Calculated properties

Task: estimate the LAK on r²SCAN geometries result for an In atom (neighbours O at 2.13, 2.13, 2.22 and 2.28 Å; H at 1.77 Å; nearest metal Zn at 3.19 Å; 1.77 Å from the defect) at an O vacancy holding one H (charge -1; as H on metal; the missing O was bonded to 1 In, 1 Ga and 2 Zn; nearest metals Ga at 1.7 Å, Zn at 1.9 Å, In at 2.4 Å, Zn at 2.5 Å and Ga at 3.5 Å) in amorphous InGaZnO₄ quenched at 3 K/ps (remark: such values missed their lab check, which had only other elements; a learned potential made the glass; it may ionize in a larger cell; metals trap two of the electrons, and in HSE06 such forms are almost never as stable as charge +1).
Answer: QCC C_Q for In-115 310 MHz and η (EFG) 0.23

Task: estimate the r²SCAN result for an In atom (bonded to 5 O at 2.07 to 2.17 Å) in amorphous In-Ga-Zn oxide (In:Ga:Zn = 3:2:1) (defect-free, quenched sample 2) (remark: such values missed their lab check, which had only other elements; a learned potential made the glass).
Answer: QCC C_Q for In-115 196 MHz and η (EFG) 0.66

Task: estimate the HSE06 on r²SCAN geometries result for an In atom (bonded to 5 O; 2.90 Å from the defect) at an O vacancy holding two H (charge +2; as one H on metal and a hydroxyl; the missing O was bonded to 4 In; nearest metals In at 2.1 Å, In at 2.2 Å, In at 2.3 Å, In at 2.7 Å and In at 3.6 Å) in amorphous 4:1:1 indium-gallium-zinc oxide (remark: such values missed their lab check, which had only other elements; a learned potential made the glass; includes a lasting rearrangement of the glass; the sign means little, as η is near 1).
Answer: QCC C_Q for In-115 302 MHz

Q: What does LAK on r²SCAN geometries give for an In atom (with a share of the trapped electrons; neighbours O at 2.06, 2.21, 2.29 and 2.31 Å; nearest metal Zn at 2.61 Å; 2.68 Å from the defect) at interstitial H (charge -1; as a hydroxyl; nearest metals Zn at 2.4 Å, Zn at 2.6 Å, Zn at 2.6 Å, Ga at 2.7 Å and In at 2.7 Å) in amorphous 1:1:4 indium-gallium-zinc oxide (remark: such values missed their lab check, which had only other elements; a learned potential made the glass; the structure isn't a minimum in HSE06; it may ionize in a larger cell; metals trap two of the electrons, and in HSE06 such forms are almost never as stable as charge +1)?
A: The QCC C_Q for In-115 is -364 MHz and the η (EFG) is 0.34.

Q: What does LAK on r²SCAN geometries give for an In atom (bonded to 5 O; 3.29 Å from the defect) at an O vacancy holding two H (charge +2; as one H on metal and a hydroxyl; the missing O was bonded to 3 In and 1 Zn; nearest metals Zn at 1.8 Å, In at 2.1 Å, In at 2.4 Å, In at 2.4 Å and Ga at 3.8 Å) in amorphous In-Ga-Zn oxide (In:Ga:Zn = 2:1:1) (remark: such values missed their lab check, which had only other elements; a learned potential made the glass)?
A: The QCC C_Q for In-115 is 121 MHz.

Task: estimate the HSE06 on r²SCAN geometries result for an In atom (bonded to 5 O at 2.06 to 2.16 Å) in amorphous 1:2:1 indium-gallium-zinc oxide (defect-free, quenched sample 2) (remark: such values missed their lab check, which had only other elements; a learned potential made the glass).
Answer: QCC C_Q for In-115 161 MHz

Task: estimate the HSE06 on r²SCAN geometries result for an In atom (bonded to 6 O; 3.92 Å from the defect) at interstitial H (charge -1; as H on metal; nearest metals In at 1.9 Å, In at 2.0 Å, Zn at 3.1 Å, Zn at 3.2 Å and In at 3.3 Å) in amorphous 2:1:2 indium-gallium-zinc oxide (remark: such values missed their lab check, which had only other elements; a learned potential made the glass; the structure isn't a minimum in HSE06; usually not the lowest form at this charge; the sign means little, as η is near 1).
Answer: QCC C_Q for In-115 -158 MHz

Task: estimate the HSE06 on r²SCAN geometries result for an In atom (bonded to 5 O; to 6 O without the defect; 3.75 Å from the defect) at an O vacancy holding two H (charge +2; as one H on metal and a hydroxyl; the missing O was bonded to 3 In and 1 Ga; nearest metals Ga at 1.7 Å, In at 2.3 Å, In at 2.6 Å, In at 2.9 Å and In at 3.3 Å) in amorphous 3:1:1 indium-gallium-zinc oxide (remark: such values missed their lab check, which had only other elements; a learned potential made the glass).
Answer: QCC C_Q for In-115 225 MHz

Q: What does HSE06 on r²SCAN geometries give for an In atom (bonded to 5 O at 2.04 to 2.57 Å) in a-In-Ga-O (cation ratio In:Ga = 3:1) (defect-free, quenched sample 4) (remark: such values missed their lab check, which had only other elements; a learned potential made the glass; the sign means little, as η is near 1)?
A: The QCC C_Q for In-115 is 373 MHz.

Q: What does LAK on r²SCAN geometries give for an In atom (bonded to 6 O at 2.15 to 2.25 Å) in amorphous In-Zn oxide (In:Zn = 5:1) (defect-free, quenched sample 2) (remark: such values missed their lab check, which had only other elements; a learned potential made the glass)?
A: The QCC C_Q for In-115 is 121 MHz.

Q: What does HSE06 on r²SCAN geometries give for an In atom (bonded to 5 O; 3.06 Å from the defect) at interstitial H (charge -1; as H on metal; nearest metals In at 1.9 Å, In at 1.9 Å, In at 3.1 Å, Zn at 3.1 Å and Zn at 3.2 Å) in a-In-Zn-O (cation ratio In:Zn = 1:2) (remark: such values missed their lab check, which had only other elements; a learned potential made the glass; usually not the lowest form at this charge)?
A: The QCC C_Q for In-115 is -308 MHz.

Task: estimate the r²SCAN with semicore states result for an In atom (bonded to 6 O at 2.16 to 2.30 Å) in amorphous 1:3:2 indium-gallium-zinc oxide (defect-free, quenched sample 1) (remark: such values missed their lab check, which had only other elements; a learned potential made the glass).
Answer: QCC C_Q for In-115 135 MHz